Simulation summary

Task: estimate the rev-vdW-DF2//r²SCAN+rVV10 result for (cyclopentadienyl)tris(dimethylamido)hafnium adsorbed on a full inhibitor layer of trimethoxy(propyl)silane (bound by Si(nPr)(OMe)3 + H* → SiC5H13O2* + CH4O; 2.8 per nm²), less one molecule per cell, on amorphous SiO2 with 4.1 OH per nm² (1.45 nm² cell) (remark: not checked against measurements; one patch of a glass that a learned potential made; the adsorbed precursor has a lower state, perhaps behind a barrier; the slab has a lower form).
Answer: molecular adsorption energy (negative if bound) -0.85 eV

Q: What does optB88-vdW//r²SCAN+rVV10 give for MoCl5 adsorbed on a full inhibitor layer of acetic acid (bound by AcOH → C2H3O2* + H*; 3.2 per nm²), less one molecule per cell, on bare C54-TiSi2(001) (1.57 nm² cell) (remark: not checked against measurements; the slab has a lower form)?
A: The molecular adsorption energy (negative if bound) is -3.85 eV.

Task: estimate the optB88-vdW//r²SCAN+rVV10 result for RuO4 adsorbed on a full inhibitor layer of methanesulfonic acid (bound by MeSO3H + NH2* → CH3SO3* + NH3; 3.4 per nm²), less one molecule per cell, on a-Si3N4 surface bearing 4.3 NH2 groups and 4.3 NH groups per nm² (A = 1.16 nm² per cell) (remark: not checked against measurements; one patch of a glass that a learned potential made; the slab has a lower form).
Answer: molecular adsorption energy (negative if bound) -0.79 eV

Task: estimate the r²SCAN+rVV10 result for tetrakis(dimethylamido)hafnium adsorbed on a full inhibitor layer of aniline (bound by aniline + OH* → C6H6N* + H2O; 4.2 per nm²) on Cu native-oxide surrogate, Cu2O(100) with 5.6 bridging OH per square nanometer (A = 1.43 nm² per cell) (remark: not checked against measurements).
Answer: molecular adsorption energy (negative if bound) -0.75 eV

Q: What does r²SCAN+rVV10 give for tetrakis(dimethylamido)zirconium adsorbed on pristine Cu(111) (A = 0.88 nm² per cell) (remark: crowded by its periodic images)?
A: The molecular adsorption energy (negative if bound) is -2.07 eV.

Q: What does RPBE//r²SCAN+rVV10 give for dicarbonyl(cyclopentadienyl)(ethyl)ruthenium adsorbed on pristine Pt(111) (A = 1.07 nm² per cell) (remark: not checked against measurements; its electronic state is in doubt)?
A: The molecular adsorption energy (negative if bound) is 0.18 eV.

Task: estimate the optB88-vdW//r²SCAN+rVV10 result for methylsilane adsorbed on buckled-dimer p(2×2) phase of the clean Si0.5Ge0.5 (100) face (A = 1.22 nm² per cell) (remark: not checked against measurements; one random arrangement of the alloy).
Answer: molecular adsorption energy (negative if bound) -0.56 eV

Q: What does r²SCAN+rVV10 give for bis(cyclopentadienyl)dimethylhafnium adsorbed on a full inhibitor layer of aniline (bound by aniline → C6H6N* + ½ H2; 2.0 per nm²), less one molecule per cell, on pristine W(110) (A = 1.48 nm² per cell) (remark: not checked against measurements)?
A: The molecular adsorption energy (negative if bound) is -1.86 eV.

Q: What does optB88-vdW//r²SCAN+rVV10 give for (cyclopentadienyl)tris(dimethylamido)hafnium adsorbed on a full inhibitor layer of acetylacetone (enol) (bound by Hacac + OH* → C5H7O2* + H2O; 3.3 per nm²) on a-HfO2 with a surface OH coverage of 6.7 per nm² (A = 1.19 nm² per cell) (remark: not checked against measurements; one patch of a glass that a learned potential made)?
A: The molecular adsorption energy (negative if bound) is -0.99 eV.

Q: What does optB88-vdW//r²SCAN+rVV10 give for MoO2Cl2 adsorbed on a full inhibitor layer of trimethylamine (bound by NMe3 → C3H8N* + ½ H2; 3.3 per nm²) on pristine Mo(110) (A = 1.54 nm² per cell) (remark: not checked against measurements)?
A: The molecular adsorption energy (negative if bound) is -4.35 eV.

Q: What does r²SCAN+rVV10 give for tetrakis(dimethylamido)titanium adsorbed on a full inhibitor layer of aniline (bound by aniline → C6H6N* + ½ H2; 1.9 per nm²) on bare Ru(0001) (1.57 nm² cell) (remark: not checked against measurements)?
A: The molecular adsorption energy (negative if bound) is -0.98 eV.

Q: What does HSE06-D3(BJ)//r²SCAN+rVV10 give for Mo(CO)6 adsorbed on a full inhibitor layer of ethanol (bound by EtOH + OH* → C2H5O* + H2O; 5.4 per nm²), less one molecule per cell, on a-Al2O3 with a surface OH coverage of 7.2 per nm² (A = 1.11 nm² per cell) (remark: not checked against measurements; one patch of a glass that a learned potential made; the slab has a lower form)?
A: The molecular adsorption energy (negative if bound) is -0.81 eV.